Relaxed structures from a DFT study of SiHCl3 adsorbed on Si-terminated tetragonal MoSi2(112) precovered with 4.0 N(CH3)2 per nm²

They can include metastable forms and reference structures, such as a clean host or a free molecule. Learned potentials proposed many of the starting structures, and made any amorphous part.

A slab (C10Cl3H31Mo24N5Si61), relaxed in rev-vdW-DF2 with the first 48 atoms held:
134
Lattice="12.8556 0 0 -3.222 9.6417 0 0 0 27.5" pbc="T T F"
Si 3.178 3.18 6
Si 9.606 3.18 6
Si -0.039 6.394 6
Si 6.389 6.394 6
Si 3.172 9.608 6
Si 9.6 9.608 6
Si 5.609 2.397 6.673
Si 12.036 2.397 6.673
Si 2.392 5.611 6.673
Si 8.82 5.611 6.673
Si -0.825 8.825 6.673
Si 5.603 8.825 6.673
Mo 1.581 1.583 7.321
Mo 8.009 1.583 7.321
Mo 4.793 4.797 7.321
Mo 11.22 4.797 7.321
Mo 1.576 8.011 7.321
Mo 8.004 8.011 7.321
Si 3.982 0.769 7.968
Si 10.41 0.769 7.968
Si 0.765 3.983 7.968
Si 7.193 3.983 7.968
Si 3.977 7.197 7.968
Si 10.404 7.197 7.968
Si 3.196 3.199 8.641
Si 9.624 3.199 8.641
Si -0.02 6.413 8.641
Si 6.407 6.413 8.641
Si 3.191 9.627 8.641
Si 9.619 9.627 8.641
Mo 5.597 2.385 9.289
Mo 12.024 2.385 9.289
Mo 2.38 5.599 9.289
Mo 8.808 5.599 9.289
Mo -0.836 8.813 9.289
Mo 5.591 8.813 9.289
Si 1.57 1.571 9.937
Si 7.997 1.571 9.937
Si 4.781 4.785 9.937
Si 11.209 4.785 9.937
Si 1.564 7.999 9.937
Si 7.992 7.999 9.937
Si 4 0.787 10.609
Si 10.428 0.787 10.609
Si 0.784 4.001 10.609
Si 7.212 4.001 10.609
Si 3.995 7.215 10.609
Si 10.423 7.215 10.609
Mo 6.413 6.409 11.239
Mo 3.199 3.195 11.254
Mo 9.621 3.195 11.251
Mo -0.025 6.418 11.257
Mo 3.19 9.627 11.253
Mo 9.62 9.622 11.253
Si 8.829 5.618 11.845
Si 5.616 2.398 11.868
Si 12.042 2.407 11.869
Si 2.398 5.618 11.871
Si -0.826 8.838 11.877
Si 5.596 8.838 11.88
Si 4.789 4.778 12.745
Si 11.231 4.777 12.747
Si 1.59 8.006 12.742
Si 8.01 8.013 12.71
Si 1.583 1.565 12.778
Si 8.003 1.562 12.774
Mo 10.447 0.795 13.135
Mo 0.794 4.006 13.129
Mo 7.228 4.012 13.147
Mo 4.009 7.211 13.118
Mo 4.022 0.8 13.151
Mo 10.433 7.229 13.156
Si 3.182 3.142 13.836
Si 9.62 3.109 13.844
Si 6.388 6.35 13.797
Si 0.004 6.359 13.83
Si 9.603 9.578 13.846
Si 3.195 9.533 13.857
Si 8.97 5.54 14.29
Si 5.767 2.348 14.493
Si -0.646 2.366 14.48
Si 2.632 5.503 14.493
Si -0.587 8.735 14.493
Si 5.932 8.66 14.485
N 5.841 2.378 16.234
N -0.801 2.494 16.209
N 2.603 5.564 16.242
H 2.058 7.603 16.235
N 5.87 8.533 16.241
N -0.826 8.73 16.231
H 2.311 1.197 16.292
H 7.152 4.021 16.285
H 0.189 4.351 16.297
H 8.349 0.855 16.412
H -1.016 6.639 16.439
H 4.637 0.668 16.502
H 10.966 0.7 16.451
H 4.928 6.614 16.502
H 3.081 3.54 16.555
H 6.709 6.629 16.634
C 1.96 0.326 16.865
H 0.854 0.383 16.912
C -0.502 3.739 16.895
C 2.213 6.776 16.944
C 5.797 7.207 16.853
H -2.481 7.553 16.869
C -1.369 7.567 16.908
C 5.065 9.529 16.934
C 11.178 1.639 16.984
C 6.632 3.343 16.976
H 3.997 9.239 16.969
C 5.121 1.457 17.095
H -1.426 4.327 17.076
C 2.924 4.465 17.129
H 10.211 2.142 17.193
H 1.27 6.62 17.503
H 7.39 2.834 17.605
H 5.997 3.95 17.65
H 4.345 1.981 17.684
H 3.85 4.671 17.701
H 2.986 7.085 17.674
H 5.81 0.981 17.817
H 2.349 0.394 17.898
H -0.041 3.534 17.879
H 2.115 4.287 17.862
H 5.715 7.311 17.948
H 8.642 0.026 17.973
H 11.644 1.397 17.96
H -1.06 7.563 17.969
H 8.181 8.378 18.068
Cl 8.906 5.696 18.917
Si 8.471 7.658 19.323
Cl -2.8 8.532 20.281
Cl 6.847 7.739 20.572

A slab (C10Cl3H31Mo24N5Si61), relaxed in rev-vdW-DF2 with the first 48 atoms held:
134
Lattice="12.8556 0 0 -3.222 9.6417 0 0 0 27.5" pbc="T T F"
Si 3.178 3.18 6
Si 9.606 3.18 6
Si -0.039 6.394 6
Si 6.389 6.394 6
Si 3.172 9.608 6
Si 9.6 9.608 6
Si 5.609 2.397 6.673
Si 12.036 2.397 6.673
Si 2.392 5.611 6.673
Si 8.82 5.611 6.673
Si -0.825 8.825 6.673
Si 5.603 8.825 6.673
Mo 1.581 1.583 7.321
Mo 8.009 1.583 7.321
Mo 4.793 4.797 7.321
Mo 11.22 4.797 7.321
Mo 1.576 8.011 7.321
Mo 8.004 8.011 7.321
Si 3.982 0.769 7.968
Si 10.41 0.769 7.968
Si 0.765 3.983 7.968
Si 7.193 3.983 7.968
Si 3.977 7.197 7.968
Si 10.404 7.197 7.968
Si 3.196 3.199 8.641
Si 9.624 3.199 8.641
Si -0.02 6.413 8.641
Si 6.407 6.413 8.641
Si 3.191 9.627 8.641
Si 9.619 9.627 8.641
Mo 5.597 2.385 9.289
Mo 12.024 2.385 9.289
Mo 2.38 5.599 9.289
Mo 8.808 5.599 9.289
Mo -0.836 8.813 9.289
Mo 5.591 8.813 9.289
Si 1.57 1.571 9.937
Si 7.997 1.571 9.937
Si 4.781 4.785 9.937
Si 11.209 4.785 9.937
Si 1.564 7.999 9.937
Si 7.992 7.999 9.937
Si 4 0.787 10.609
Si 10.428 0.787 10.609
Si 0.784 4.001 10.609
Si 7.212 4.001 10.609
Si 3.995 7.215 10.609
Si 10.423 7.215 10.609
Mo 6.413 6.409 11.239
Mo 3.199 3.195 11.255
Mo 9.621 3.195 11.251
Mo -0.025 6.418 11.258
Mo 3.19 9.627 11.253
Mo 9.62 9.621 11.253
Si 8.829 5.617 11.844
Si 5.615 2.398 11.868
Si 12.043 2.407 11.868
Si 2.398 5.618 11.871
Si -0.826 8.838 11.877
Si 5.596 8.838 11.879
Si 4.788 4.779 12.746
Si 11.231 4.777 12.747
Si 1.589 8.006 12.743
Si 8.011 8.012 12.708
Si 1.582 1.565 12.779
Si 8.003 1.561 12.774
Mo 10.448 0.796 13.135
Mo 0.793 4.006 13.129
Mo 7.228 4.011 13.148
Mo 4.009 7.212 13.118
Mo 4.021 0.8 13.151
Mo 10.433 7.229 13.156
Si 3.18 3.143 13.837
Si 9.62 3.109 13.844
Si 6.389 6.35 13.799
Si 0.004 6.36 13.832
Si 9.602 9.577 13.845
Si 3.194 9.532 13.857
Si 8.97 5.54 14.29
Si 5.768 2.345 14.492
Si -0.65 2.367 14.48
Si 2.629 5.506 14.492
Si -0.594 8.74 14.493
Si 5.935 8.661 14.482
N 5.839 2.373 16.233
N -0.794 2.486 16.21
N 2.612 5.574 16.242
H 1.981 7.589 16.232
N 5.872 8.543 16.239
N -0.832 8.733 16.231
H 2.32 1.201 16.302
H 7.143 4.022 16.287
H 0.257 4.308 16.306
H 10.94 0.713 16.449
H 8.354 0.867 16.398
H -1.04 6.641 16.434
H 4.641 0.66 16.499
H 4.907 6.638 16.514
H 3.222 3.586 16.554
H 6.689 6.63 16.636
C 1.962 0.329 16.87
H 0.856 0.394 16.914
C -0.434 3.704 16.912
C 2.18 6.772 16.942
C 5.786 7.221 16.857
H -2.497 7.568 16.863
C -1.385 7.572 16.904
C 5.065 9.544 16.923
C 11.18 1.64 16.989
C 6.634 3.335 16.977
H 3.996 9.255 16.952
C 5.123 1.449 17.093
H -1.332 4.317 17.137
C 2.99 4.495 17.129
H 10.226 2.161 17.22
H 1.252 6.58 17.514
H 7.401 2.824 17.593
H 4.345 1.97 17.684
H 6.004 3.932 17.663
H 3.891 4.761 17.718
H 2.948 7.116 17.661
H 5.813 0.974 17.815
H 2.184 4.258 17.849
H 2.349 0.389 17.904
H 0.051 3.462 17.877
H 8.635 0.042 17.964
H 11.655 1.376 17.954
H 5.712 7.332 17.952
H -1.076 7.564 17.965
H 8.191 8.331 18.141
Cl 8.936 5.6 18.802
Si 8.489 7.527 19.343
Cl -2.783 8.343 20.352
Cl 6.869 7.508 20.599

A slab (C10Cl3H31Mo24N5Si61), relaxed in rev-vdW-DF2 with the first 48 atoms held:
134
Lattice="12.8556 0 0 -3.222 9.6417 0 0 0 27.5" pbc="T T F"
Si 3.178 3.18 6
Si 9.606 3.18 6
Si -0.039 6.394 6
Si 6.389 6.394 6
Si 3.172 9.608 6
Si 9.6 9.608 6
Si 5.609 2.397 6.673
Si 12.036 2.397 6.673
Si 2.392 5.611 6.673
Si 8.82 5.611 6.673
Si -0.825 8.825 6.673
Si 5.603 8.825 6.673
Mo 1.581 1.583 7.321
Mo 8.009 1.583 7.321
Mo 4.793 4.797 7.321
Mo 11.22 4.797 7.321
Mo 1.576 8.011 7.321
Mo 8.004 8.011 7.321
Si 3.982 0.769 7.968
Si 10.41 0.769 7.968
Si 0.765 3.983 7.968
Si 7.193 3.983 7.968
Si 3.977 7.197 7.968
Si 10.404 7.197 7.968
Si 3.196 3.199 8.641
Si 9.624 3.199 8.641
Si -0.02 6.413 8.641
Si 6.407 6.413 8.641
Si 3.191 9.627 8.641
Si 9.619 9.627 8.641
Mo 5.597 2.385 9.289
Mo 12.024 2.385 9.289
Mo 2.38 5.599 9.289
Mo 8.808 5.599 9.289
Mo -0.836 8.813 9.289
Mo 5.591 8.813 9.289
Si 1.57 1.571 9.937
Si 7.997 1.571 9.937
Si 4.781 4.785 9.937
Si 11.209 4.785 9.937
Si 1.564 7.999 9.937
Si 7.992 7.999 9.937
Si 4 0.787 10.609
Si 10.428 0.787 10.609
Si 0.784 4.001 10.609
Si 7.212 4.001 10.609
Si 3.995 7.215 10.609
Si 10.423 7.215 10.609
Mo 9.624 3.193 11.249
Mo 6.402 6.412 11.238
Mo 3.192 9.624 11.245
Mo 3.198 3.197 11.255
Mo -0.019 6.414 11.258
Mo 9.614 9.629 11.263
Si 5.615 8.834 11.84
Si 5.62 2.394 11.866
Si 12.037 2.41 11.871
Si 2.39 5.615 11.861
Si 8.833 5.618 11.861
Si -0.823 8.834 11.877
Si 4.785 4.791 12.734
Si 1.575 8.003 12.746
Si 1.589 1.578 12.768
Si 7.99 1.585 12.752
Si 11.21 4.782 12.795
Si 8.004 8.002 12.753
Mo 4.018 0.793 13.134
Mo 0.805 4.013 13.148
Mo 7.224 4.025 13.127
Mo 4.006 7.223 13.141
Mo 10.421 7.216 13.134
Mo 10.441 0.805 13.159
Si 3.194 3.148 13.84
Si 9.581 3.173 13.835
Si -0.046 6.371 13.835
Si 6.369 6.375 13.811
Si 3.137 9.599 13.837
Si 9.632 9.589 13.846
Si 5.637 8.864 14.287
Si -0.689 2.399 14.495
Si 5.658 2.517 14.473
Si 2.526 5.582 14.475
Si 8.805 5.725 14.485
Si -0.649 8.747 14.509
N 5.829 2.285 16.212
N 11.948 2.448 16.235
H 7.911 2.661 16.179
N 2.631 5.555 16.212
N 8.636 5.877 16.21
H -0.623 4.54 16.291
H 10.306 7.143 16.347
H 3.603 7.418 16.329
N -0.682 8.765 16.264
H 1.461 0.942 16.355
H 1.635 3.708 16.438
H 6.84 4.776 16.368
H 11.446 0.411 16.471
H 3.85 1.657 16.521
H 0.527 7.05 16.5
H 7.467 0.99 16.626
C 7.174 2.058 16.729
H 5.068 0.375 16.758
C 4.858 1.457 16.902
C -1.124 3.745 16.865
H 10.649 3.991 16.909
C 1.797 0.123 17.009
C 11.27 1.382 16.955
H 10.172 1.544 16.993
C 2.241 4.414 17.024
C 7.503 5.403 16.98
C 3.412 6.532 16.951
C 9.496 6.753 16.978
C -0.005 7.799 17.106
H 4.391 6.119 17.265
H 3.131 3.874 17.401
H 6.913 6.259 17.369
H 8.922 7.613 17.381
H -2.324 9.326 17.487
H 2.415 0.559 17.816
H 7.228 2.319 17.8
H 9.938 6.218 17.842
H -0.715 7.267 17.77
H 0.743 8.295 17.756
H -0.728 3.748 17.896
H 1.65 4.74 17.9
H 7.844 4.809 17.85
H 2.873 6.85 17.863
H 11.643 1.331 17.994
H 4.876 1.661 17.989
H 5.368 4.059 18.394
Si 5.291 4.205 19.86
Cl 5.279 6.188 20.363
Cl 3.576 3.321 20.545
Cl 6.909 3.3 20.731

A slab (C10Cl3H31Mo24N5Si61), relaxed in rev-vdW-DF2 with the first 48 atoms held:
134
Lattice="12.8556 0 0 -3.222 9.6417 0 0 0 27.5" pbc="T T F"
Si 3.178 3.18 6
Si 9.606 3.18 6
Si -0.039 6.394 6
Si 6.389 6.394 6
Si 3.172 9.608 6
Si 9.6 9.608 6
Si 5.609 2.397 6.673
Si 12.036 2.397 6.673
Si 2.392 5.611 6.673
Si 8.82 5.611 6.673
Si -0.825 8.825 6.673
Si 5.603 8.825 6.673
Mo 1.581 1.583 7.321
Mo 8.009 1.583 7.321
Mo 4.793 4.797 7.321
Mo 11.22 4.797 7.321
Mo 1.576 8.011 7.321
Mo 8.004 8.011 7.321
Si 3.982 0.769 7.968
Si 10.41 0.769 7.968
Si 0.765 3.983 7.968
Si 7.193 3.983 7.968
Si 3.977 7.197 7.968
Si 10.404 7.197 7.968
Si 3.196 3.199 8.641
Si 9.624 3.199 8.641
Si -0.02 6.413 8.641
Si 6.407 6.413 8.641
Si 3.191 9.627 8.641
Si 9.619 9.627 8.641
Mo 5.597 2.385 9.289
Mo 12.024 2.385 9.289
Mo 2.38 5.599 9.289
Mo 8.808 5.599 9.289
Mo -0.836 8.813 9.289
Mo 5.591 8.813 9.289
Si 1.57 1.571 9.937
Si 7.997 1.571 9.937
Si 4.781 4.785 9.937
Si 11.209 4.785 9.937
Si 1.564 7.999 9.937
Si 7.992 7.999 9.937
Si 4 0.787 10.609
Si 10.428 0.787 10.609
Si 0.784 4.001 10.609
Si 7.212 4.001 10.609
Si 3.995 7.215 10.609
Si 10.423 7.215 10.609
Mo 9.624 3.193 11.249
Mo 6.401 6.413 11.237
Mo 3.192 9.624 11.247
Mo 3.198 3.198 11.253
Mo -0.019 6.414 11.258
Mo 9.614 9.629 11.264
Si 5.617 8.832 11.842
Si 5.62 2.393 11.864
Si 12.036 2.41 11.871
Si 2.39 5.617 11.863
Si 8.833 5.619 11.86
Si -0.823 8.833 11.877
Si 4.785 4.791 12.734
Si 1.576 8.004 12.747
Si 1.588 1.576 12.764
Si 7.988 1.586 12.752
Si 11.211 4.783 12.795
Si 8.004 8.004 12.757
Mo 4.018 0.795 13.135
Mo 0.806 4.013 13.148
Mo 7.222 4.025 13.12
Mo 4.006 7.222 13.143
Mo 10.421 7.214 13.134
Mo 10.441 0.806 13.161
Si 3.188 3.147 13.834
Si 9.577 3.174 13.834
Si -0.043 6.372 13.836
Si 6.369 6.381 13.806
Si 3.131 9.603 13.845
Si 9.632 9.588 13.849
Si 5.614 8.887 14.289
Si -0.686 2.403 14.493
Si 5.638 2.544 14.466
Si 2.541 5.572 14.485
Si 8.792 5.722 14.48
Si -0.652 8.749 14.507
N 5.803 2.357 16.202
N 11.949 2.464 16.232
H 7.868 2.809 16.193
N 2.667 5.528 16.22
N 8.616 5.87 16.209
H -0.587 4.551 16.282
H 3.739 7.338 16.317
N -0.674 8.772 16.263
H 1.441 0.931 16.357
H 6.756 4.87 16.36
H 10.356 7.04 16.353
H 11.393 0.44 16.472
H 3.831 1.711 16.51
H 1.681 3.676 16.454
H 0.568 7.08 16.491
H 7.473 1.141 16.696
C 7.142 2.201 16.752
H 5.069 0.497 16.926
C 11.235 1.42 16.946
C 4.829 1.582 16.945
C -1.11 3.769 16.851
H 10.667 4.033 16.878
C 7.41 5.534 16.943
C 1.794 0.118 17.011
H 10.141 1.61 16.964
C 2.236 4.415 17.049
C 3.452 6.497 16.965
C 9.49 6.747 16.963
C 0.019 7.814 17.101
H 6.833 6.451 17.184
H 8.957 7.673 17.266
H 4.375 6.036 17.367
H 3.109 3.914 17.509
H -2.317 9.31 17.496
H 2.412 0.567 17.812
H 7.162 2.508 17.813
H 2.876 6.894 17.823
H -0.682 7.262 17.759
H 0.755 8.321 17.756
H -0.729 3.77 17.889
H 1.58 4.767 17.868
H 7.657 5.029 17.896
H 9.85 6.25 17.886
H 11.586 1.367 17.994
H 4.805 1.909 18.002
Cl 5.557 8.922 18.526
H 7.905 7.654 19.657
Si 6.496 7.894 20.024
Cl 5.55 6.104 20.323
Cl 6.42 8.998 21.744

A slab (C10Cl3H31Mo24N5Si61), relaxed in rev-vdW-DF2 with the first 48 atoms held:
134
Lattice="12.8556 0 0 -3.222 9.6417 0 0 0 27.5" pbc="T T F"
Si 3.178 3.18 6
Si 9.606 3.18 6
Si -0.039 6.394 6
Si 6.389 6.394 6
Si 3.172 9.608 6
Si 9.6 9.608 6
Si 5.609 2.397 6.673
Si 12.036 2.397 6.673
Si 2.392 5.611 6.673
Si 8.82 5.611 6.673
Si -0.825 8.825 6.673
Si 5.603 8.825 6.673
Mo 1.581 1.583 7.321
Mo 8.009 1.583 7.321
Mo 4.793 4.797 7.321
Mo 11.22 4.797 7.321
Mo 1.576 8.011 7.321
Mo 8.004 8.011 7.321
Si 3.982 0.769 7.968
Si 10.41 0.769 7.968
Si 0.765 3.983 7.968
Si 7.193 3.983 7.968
Si 3.977 7.197 7.968
Si 10.404 7.197 7.968
Si 3.196 3.199 8.641
Si 9.624 3.199 8.641
Si -0.02 6.413 8.641
Si 6.407 6.413 8.641
Si 3.191 9.627 8.641
Si 9.619 9.627 8.641
Mo 5.597 2.385 9.289
Mo 12.024 2.385 9.289
Mo 2.38 5.599 9.289
Mo 8.808 5.599 9.289
Mo -0.836 8.813 9.289
Mo 5.591 8.813 9.289
Si 1.57 1.571 9.937
Si 7.997 1.571 9.937
Si 4.781 4.785 9.937
Si 11.209 4.785 9.937
Si 1.564 7.999 9.937
Si 7.992 7.999 9.937
Si 4 0.787 10.609
Si 10.428 0.787 10.609
Si 0.784 4.001 10.609
Si 7.212 4.001 10.609
Si 3.995 7.215 10.609
Si 10.423 7.215 10.609
Mo 9.624 3.193 11.248
Mo 6.401 6.412 11.236
Mo 3.191 9.624 11.247
Mo 3.197 3.198 11.254
Mo -0.019 6.412 11.257
Mo 9.615 9.63 11.265
Si 5.618 8.83 11.839
Si 5.62 2.394 11.866
Si 12.035 2.412 11.876
Si 2.389 5.615 11.863
Si 8.835 5.617 11.863
Si -0.825 8.833 11.877
Si 4.785 4.79 12.734
Si 1.576 8.001 12.742
Si 1.59 1.576 12.76
Si 7.987 1.588 12.75
Si 11.208 4.782 12.799
Si 8.003 8.006 12.754
Mo 4.017 0.794 13.134
Mo 7.223 4.026 13.122
Mo 4.007 7.222 13.143
Mo 10.422 7.217 13.135
Mo 10.438 0.804 13.154
Mo 0.808 4.013 13.153
Si 3.185 3.146 13.836
Si 9.575 3.174 13.833
Si -0.043 6.364 13.834
Si 6.364 6.386 13.804
Si 3.125 9.605 13.847
Si 9.631 9.588 13.852
Si 5.59 8.911 14.284
Si -0.674 2.377 14.498
Si 5.625 2.556 14.469
Si 2.538 5.585 14.486
Si 8.766 5.764 14.488
Si -0.614 8.722 14.5
N 5.773 2.384 16.205
N 11.907 2.435 16.242
H 7.86 2.696 16.188
H -0.824 4.547 16.25
N 2.644 5.539 16.222
N 8.595 5.914 16.214
H 1.529 0.93 16.341
H 3.921 7.208 16.332
N -0.635 8.744 16.254
H 1.467 3.801 16.426
H 6.747 4.896 16.371
H 10.335 7.083 16.357
H 11.515 0.376 16.521
H 3.755 1.908 16.532
H 0.578 7.035 16.493
H 10.428 3.904 16.695
H 7.357 1.083 16.774
H 10.093 1.428 16.752
C 7.095 2.164 16.772
C 11.522 3.734 16.789
C 11.19 1.354 16.906
C 1.846 0.102 16.994
H 4.893 0.611 16.987
C 4.741 1.712 16.971
C 2.042 4.506 17.044
C 7.426 5.513 16.976
C 3.49 6.438 16.988
C 9.508 6.73 16.99
C 0.032 7.774 17.099
H 6.868 6.405 17.328
H 8.987 7.614 17.409
H 4.319 5.883 17.47
H -2.285 9.315 17.463
H 2.823 3.942 17.59
H 2.468 0.522 17.807
H 7.132 2.523 17.816
H 1.359 4.947 17.798
H 9.926 6.159 17.843
H 2.911 6.939 17.787
H -0.683 7.234 17.751
H 0.768 8.272 17.763
H -1.071 3.801 17.861
H 7.721 4.931 17.87
H 11.381 1.382 17.994
H 4.742 2.075 18.015
H 0.776 2.319 18.482
Si 0.894 2.215 19.947
Cl 2.847 2.463 20.51
Cl 0.245 0.374 20.565
Cl -0.246 3.668 20.831
